Calculated properties

* CHNH(ads) → CNH(ads) + H(ads) on the Co(0001) surface: harmonic transition-state theory on optB88-vdW//rev-vdW-DF2 (remark: the same calculation in rev-vdW-DF2 missed its lab check on barriers) log10 kf(200 °C) in s⁻¹ 6.3, log10 kf(300 °C) in s⁻¹ 7.6, log10 kf(400 °C) in s⁻¹ 8.5, log10 of the reverse reaction rate per site in s⁻¹ at unit coverages and 300 °C 5.8
* Ru(C2H5)Cl(CO)3* → RuCl(CO)3* + C2H5* on Ru(0001): harmonic transition-state theory on RPBE//rev-vdW-DF2 (remark: a ligand is bound by another atom than usual; only an estimate, as no saddle converged) log10 kf(200 °C) in s⁻¹ -1.4, log10 kf(300 °C) in s⁻¹ 1.2, log10 kf(400 °C) in s⁻¹ 3.0
* elementary step Si3H8* → SiH3SiHSiH3* + H* on NiSi(111) (Ni/Si termination, Si precoverage 2.6 nm⁻²), surface cell area 1.16 nm²: harmonic transition-state theory on optB88-vdW//rev-vdW-DF2 (remark: the same calculation in rev-vdW-DF2 missed its lab check on clean surfaces' barriers) log10 kf(200 °C) in s⁻¹ 8.9, log10 kf(300 °C) in s⁻¹ 9.4, log10 kf(400 °C) in s⁻¹ 9.7, log10 of the reverse reaction rate per site in s⁻¹ at unit coverages and 300 °C 3.1, log10 of the reaction probability per gas-surface collision at 300 °C -1.7
* conversion of adsorbed MoO2(CH3)Cl and adsorbed hydrogen into adsorbed MoO2Cl and adsorbed CH4 on Mo(111): harmonic transition-state theory on optB88-vdW//rev-vdW-DF2 (remark: the same calculation in rev-vdW-DF2 missed its lab check on barriers) common logarithm of the rate constant of the forward reaction in s⁻¹ per site, at 200 °C and unit coverages 4.0, common logarithm of the rate constant of the forward reaction in s⁻¹ per site, at 300 °C and unit coverages 5.8, common logarithm of the rate constant of the forward reaction in s⁻¹ per site, at 400 °C and unit coverages 7.0, log10 of the reverse reaction rate per site in s⁻¹ at unit coverages and 300 °C 4.2